Q: What does binary-encounter-Bethe (BEB) theory on Hartree-Fock orbitals with an ωB97M-V threshold give for gaseous CF2Cl (name: chlorodifluoromethyl radical) (remark: not checked against measurements)?
A: The total electron-impact ionization cross section at 70 eV is 5.96 Å², the total electron-impact ionization cross section at 100 eV is 6.18 Å², the total electron-impact ionization cross section at 200 eV is 5.38 Å², the total electron-impact ionization cross section at 500 eV is 3.40 Å² and the total electron-impact ionization cross section at 1000 eV is 2.13 Å².

Q: What does r²SCAN+rVV10//rev-vdW-DF2 give for BH₂N(C(CH₃)(NCH₃))(CH₃)* on Cu(111) (remark: the same calculation in rev-vdW-DF2 missed its lab check on binding energies)?
A: The harmonic free energy of adsorption at 10 Pa (200 °C) is -0.26 eV, the harmonic free energy of adsorption at 10 Pa (300 °C) is 0.04 eV and the harmonic free energy of adsorption at 10 Pa (400 °C) is 0.34 eV.

Q: What does ωB97M(2)//PBE0-D3(BJ) give for the gas-phase reaction Ta(NtBu)(NMe2)3 + HF → Ta(NtBu)F(NMe2)2 + HNMe2 (remark: not checked against measurements; the reactants first form a complex; the barrier from the reactants' complex may be much higher)?
A: The activation enthalpy at 298 K (one step, from separated reactants) is -30.9 kJ/mol.

Q: What does binary-encounter-Bethe (BEB) theory on Hartree-Fock orbitals with an ωB97M-V threshold give for gaseous MgCl(NMe2) (name: chloro(dimethylamido)magnesium) (remark: not checked against measurements)?
A: The total electron-impact ionization cross section at 8 eV is 0.0326 Å², the total electron-impact ionization cross section at 10 eV is 0.460 Å², the total electron-impact ionization cross section at 12 eV is 0.870 Å², the total electron-impact ionization cross section at 15 eV is 2.49 Å², the total electron-impact ionization cross section at 20 eV is 5.67 Å² and the total electron-impact ionization cross section at 30 eV is 9.96 Å².

Task: estimate the HSE06 hybrid DFT result for Ge on Si's site next to Ge on Si's site in alpha-quartz SiO2 (space group P3221) (charge -1, spin 1/2, about C1 symmetry, nucleus: O with 1 Si at 1.59 Å and 1 Ge at 1.85 Å, 1.85 Å from the atom with the most spin) (remark: this charge is never the stable one).
Answer: net p spin on the atom (in its PAW sphere) 0.120 electrons

Task: estimate the ωB97M(2) with measured sublimation enthalpies result for the reaction Ru(CH2CHCHCH2)(PhEt)(g) + 11/3 O3(g) → Ru(s) + PhEt(g) + 4 CO2(g) + 3 H2O(g) (PhEt: ethylbenzene) (remark: the same calculation in ωB97M-V missed its lab check).
Answer: reaction enthalpy at 298 K -31.56 eV

Task: estimate the DFT-LDA result for wurtzite AlN with B on 25% of the cation sites, with the dopants confined to every second basal plane (stress-free, Al36B12N48 cell, uniform polarization reversal through the layered hexagonal structure) (remark: not checked against measurements).
Answer: switching barrier 336.4 meV per formula unit and energy of the reversed state relative to the start, with the dopants left in place 0.0 meV per formula unit

Task: estimate the ωB97M-V with measured sublimation enthalpies and rev-vdW-DF2's formation energy of the solid result for the reaction 3 Rh(Me-amd)(CO)2(g) + 4 SiH3CH3(g) → Rh3Si4(s) + 3 HMe-amd(g) + 2 C2H4(g) + 6 CO(g) + 13/2 H2(g) (HMe-amd: N,N'-dimethylacetamidine, Me-amd: N,N'-dimethylacetamidinate) (remark: this method missed its lab check).
Answer: reaction enthalpy at 298 K -2.78 eV

Task: estimate the r²SCAN+rVV10//rev-vdW-DF2 result for N₂H₄* → NH₂NH* + H* on Ir(111) already carrying 7.8 × 10¹⁴ NH/cm² (1.03 nm² of surface per periodic cell) (remark: not checked against measurements; the layer rearranges into a higher form than its reference, and a lower one may exist).
Answer: reaction energy (each species adsorbed separately) -0.14 eV

Q: What does HSE06 hybrid DFT give for a C dangling bond (three Si back bonds) near the interface of SiO₂ with the polar faces of 4H-SiC (0.8 Å into the 4H-SiC from interface 2, the C face, (000-1), of 4H-SiC against SiO2, total charge 0, reaction: C-H + HF → C-F + H2) (remark: one path at one site in one model; more than one step, with one saddle converged; not checked against measurements)?
A: The energy of the transition state relative to the neutral passivated site alone and HF in the gas is 5.47 eV.

Q: What does r2SCAN meta-GGA give for an O atom (bonded to 3 In and 1 Ga; 3.53 Å from the defect) at an O vacancy (charge 0; the missing O was bonded to 3 In and 1 Ga; nearest metals Ga at 1.6 Å, In at 1.9 Å, In at 2.4 Å, In at 2.5 Å and In at 3.7 Å) in indium gallium oxide (amorphous, 3 In per 1 Ga) (remark: not checked against measurements; a learned potential made the glass; with the core hole its sign may differ)?
A: The initial-state O 1s binding-energy shift (relative to its element's mean in the defect-free film) is 0.72 eV and the initial-state O 1s binding-energy shift (relative to the same atom without the defect) is 0.08 eV.

Q: What does binary-encounter-Bethe (BEB) theory on Hartree-Fock orbitals with an ωB97M-V threshold give for gaseous AsH2Br (name: bromoarsine) (remark: not checked against measurements)?
A: The total electron-impact ionization cross section at 70 eV is 8.71 Å², the total electron-impact ionization cross section at 100 eV is 8.06 Å², the total electron-impact ionization cross section at 200 eV is 5.93 Å², the total electron-impact ionization cross section at 500 eV is 3.28 Å² and the total electron-impact ionization cross section at 1000 eV is 1.94 Å².

Task: estimate the rev-vdW-DF2 result for substitutional NH₂ on the S site in a freestanding 2H-MoS₂ monolayer (remark: a lower bound, as the guest's own compounds aren't counted; not checked against measurements).
Answer: formation energy when neutral (Mo-rich, with N from N2 gas and H from H2 gas) 0.14 eV and formation energy when neutral (S-rich, with N from N2 gas and H from H2 gas) 1.47 eV

Q: What does HSE06 hybrid DFT give for the complex formed by a C-for-O substitution and a C-for-O substitution (CO–CO) in beta-Ga₂O₃ (space group #12) (charge -1, spin 1/2, on the O site with 3 Ga at a mean 1.87 Å and the O site with 3 Ga at a mean 1.87 Å, about C2h symmetry, nucleus: Ga with 3 O at 1.85 to 1.87 Å and 1 C at 1.99 Å, 1.99 Å from the atom with the most spin, mean of 4 alike)?
A: The quadrupole coupling eQVzz/h of ⁶⁹Ga is -21.9 MHz, the field-gradient asymmetry η is 0.56, the net spin on the atom (in its Voronoi cell) is 0.067 electrons, the net s spin on the atom (in its PAW sphere) is 0.029 electrons, the net p spin on the atom (in its PAW sphere) is 0.042 electrons and the net d spin on the atom (in its PAW sphere) is 0.008 electrons.

Task: estimate the r²SCAN on r²SCAN+rVV10 geometries result for intact adsorbed PCl3 on clean Si(100)-p(2×2) with buckled dimers (surface coverage 0.85 nm⁻²) (remark: at best metastable, as a reacted form is lower).
Answer: shift of the vacuum level by the adsorbate (relative to the adsorbate-free surface) -0.55 eV

Q: What does DD-r²SCAN + one-dimensional multiphonon theory with HSE06 coupling give for a Ru-for-Ga substitution (RuGa) in zincblende GaAs (space group #216) (total magnetization (μB): 0 for q = +1, 1 for q = 0) (remark: from an extrapolated curve; other routes probably dominate; such values missed their lab check badly, and real capture can be far faster)?
A: The direct multiphonon capture cross-section at 300 K (electron capture at charge +1) is 1.5e-21 cm².

Task: estimate the DFT-LDA result for cubic rocksalt (B1) AlN with 16.7% boron substitution on the cation sublattice (σ = 0, single SQS configuration, Al₄₀B₈N₄₈) (remark: the same calculation in r2SCAN+rVV10 missed its lab check).
Answer: energy relative to the wurtzite phase 319.9 meV per formula unit

Q: What does RPBE//r²SCAN+rVV10 give for the reaction H2O(g) → O(surface) + H2(g) on initially bare Ge(100), with buckled dimers (p(2×2)), after adsorbing 18.8 O per nm² (1.28 nm² cell) (remark: r2SCAN+rVV10 missed its lab check on metals; a rebuilt layer, which a real surface needn't reach)?
A: The mean reaction energy (from zero up to this coverage) is 0.11 eV.

Task: estimate the B3LYP-D4/C-PCM result for the first transition state in the aqueous oxidation of the Si-Si bond of Si(OH)-Si under the dimer of a nine-atom cage cut from Si(100) and capped with H (a cluster model of silicon) by HO2⁻ (3 further explicit waters, etchant at 1 mol/L, multistep oxidation; at this point: Si-O forms).
Answer: Si-Si distance (bond to the leaving group) 2.355 Å, magnitude of the imaginary frequency 101 cm-1, Si-O distance (forming bond) 2.322 Å and angle between the forming bond and the bond to the leaving group 81 degrees

Q: What does PBE0-D3(BJ)//ωB97X-D3(BJ) give for the gas-phase dissociative ionization e⁻ + AlFBr → AlBr⁺ + F + 2 e⁻ (remark: not checked against measurements)?
A: The thermochemical threshold energy at 0 K is 13.56 eV.

Task: estimate the r²SCAN+rVV10 result for atomic Cl adsorbed on β-Si3N4(0001) with 6.0 Cl and 6.0 NH per nm² (coverage 0.67 per nm²).
Answer: net Bader charge on the adsorbate -0.24 e, vacuum level shift on adsorption 0.18 eV and magnitude of the adsorbate's Hirshfeld spin moment 0.66 μB

Task: estimate the HSE06 (relaxed in HSE06) + transition-state theory with r²SCAN prefactors result for molecular H₂ trapped interstitially in an amorphous In/Ga/Zn oxide, In:Ga:Zn = 2:1:3 (mean over sites next to voids) (remark: a learned potential made the glass; not checked against measurements).
Answer: log10 of the lowest-barrier hop's rate per second (charge 0, from H2 to one H on metal and a hydroxyl, at 100 °C) 6.3, log10 of the lowest-barrier hop's rate per second (charge 0, from H2 to one H on metal and a hydroxyl, at 250 °C) 8.0 and log10 of the lowest-barrier hop's rate per second (charge 0, from H2 to one H on metal and a hydroxyl, at 400 °C) 8.9

Task: estimate the r²SCAN+rVV10 result for the reaction O-H* + WF6 → O-WF5* + HF (first ligand exchange) on amorphous InGaZnO4 with 6.9 OH per nm² (1.16 nm² cell) (remark: not checked against measurements; one patch of a glass that a learned potential made).
Answer: reaction energy (from the separated reactants to the separated products, at the best site found) -1.19 eV

Q: What does r2SCAN meta-GGA give for an O atom (bonded to 3 In; 2.89 Å from the defect) at interstitial H (charge -1; as a hydroxyl; nearest metals Zn at 2.0 Å, In at 2.4 Å, In at 2.7 Å, In at 2.7 Å and In at 3.0 Å) in amorphous In-Zn oxide (In:Zn = 1:1) (remark: not checked against measurements; a learned potential made the glass; metals trap two of the electrons, and in HSE06 such forms are almost never as stable as charge +1; without the cell's charged background, about 0.2 eV higher per unit of positive charge; with the core hole its sign may differ)?
A: The initial-state O 1s binding-energy shift (relative to its element's mean in the defect-free film) is -0.33 eV and the initial-state O 1s binding-energy shift (relative to the same atom without the defect) is 0.11 eV.

Task: estimate the r²SCAN molecular dynamics result for the recoil ejection of GeH from the surface of Si₀.₅Ge₀.₅(100)-2×1 passivated with one hydrogen atom per dimer atom (kick 25° from the outward normal at a random open azimuth to the group GeH as a whole, which has 2 Ge-Ge and 1 Ge-Si bonds to the surface and whose Ge lies 1.45 Å below the highest atom, 1.22 nm² cell at 0 K, one trajectory after a recoil of 8.49 eV).
Answer: rise of the GeH (at 12.76 fs) 0.530 Å, rise of the GeH (at 25.32 fs) 1.00 Å, rise of the GeH (at 42.85 fs) 1.53 Å, rise of the GeH (at 62.13 fs) 2.00 Å, rise of the GeH (at 87.62 fs) 2.51 Å and rise of the GeH (at 119.79 fs) 3.00 Å

Q: What does r²SCAN ΔSCF give for F on O's site next to F on O's site in alpha-Al2O3 (space group R-3c) (charge 0, atom: O with 4 Al at 1.79 to 2.06 Å, 3.1 Å from the defect) (remark: such values missed their lab check)?
A: The core-level O 1s binding-energy shift (relative to the perfect crystal) is -1.04 eV, the initial-state part of the O 1s shift (relative to the perfect crystal) is -0.65 eV and the final-state (screening) part of the O 1s shift (relative to the perfect crystal) is -0.39 eV.

Q: What does r²SCAN+rVV10 give for wurtzite AlN with Gd on 16.7% of the cation sites ((0001) film at -3% biaxial strain, one quasi-random Al40Gd8N48 cell, uniform polarization reversal through the layered hexagonal structure) (remark: 4f levels left out)?
A: The volume per cation site (at the transition state) is 23.21 Å³, the c/a ratio (at the transition state) is 1.747 and the calculated band gap (at the transition state) is 2.17 eV.

Q: What does HSE06-D3//r²SCAN+rVV10 give for RuCp2 adsorbed on bare anatase TiO2(101) (molecular adsorbate, areal density 0.86 nm⁻²) (remark: not checked against measurements)?
A: The adsorption energy (negative if bound) is -0.79 eV.

Q: What does HSE06 ΔSCF on r²SCAN+rVV10 geometries give for a C atom (in CHO2; bonded to H and 2 O) of reacted HCOOH (split into CHO2 (on Hf) and H (on O)) on clean monoclinic HfO₂(1̄11) surface (surface coverage 0.76 nm⁻²) (remark: its lab check passed, but had no case like this; other products may be lower; less sure, as electrons probably drifted into a level that the hole pulls down)?
A: The core-level C 1s binding energy (from the vacuum level of the adsorbate-free surface, calibrated to one measured line) is 294.48 eV.

Task: estimate the PBEsol on r²SCAN geometries result for amorphous SrTiO₃ with one added K atom (charge: +1, configurational average over supercells) (remark: not checked against measurements; a learned potential made the glass; a lower path may be missing).
Answer: barrier to migrate 10 Å from its lowest site 1.93 eV

Q: What does r²SCAN-D4//ωB97X-D3(BJ) give for the gas-phase dissociative electron attachment e⁻ + SnH2(NMe3) → SnH(NMe3)⁻ (as loosely held pieces) + H (remark: not checked against measurements)?
A: The thermochemical threshold energy at 0 K is 2.13 eV.

Task: estimate the B2GP-PLYP-D3(BJ)//ωB97X-D3(BJ) result for the Au(NH₃) + Cl channel of gas-phase AuCl(NH₃) dissociation (remark: not checked against measurements).
Answer: bond dissociation energy at 0 K 4.35 eV